GaCuPdCa (space group R3m) by r²SCAN -> unit-cell edge length a 4.301 Å, c 14.81 Å
Sc10Ge3Te3 (space group P-62m) by r²SCAN -> unit-cell edge length a 8.217 Å, c 5.825 Å
Cs3Ag2Cl3Br2 (space group I4/mmm) by HSE06 -> unit-cell edge length a 5.241 Å, c 27.64 Å, density 3.853 g/cm3, average nearest-neighbour interatomic distance 3.016 Å, mean Br–neighbor distance (4 nearest neighbors) 2.812 Å
Fe2Mo (space group P63/mmc) by PBEsol (remark: doubtful) -> unit-cell edge length a 4.615 Å, c 7.633 Å, density 9.796 g/cm3, average nearest-neighbour interatomic distance 2.413 Å, shortest interatomic distance d_min 2.251 Å [observed: a = 4.73, c = 7.72 Å (C14)]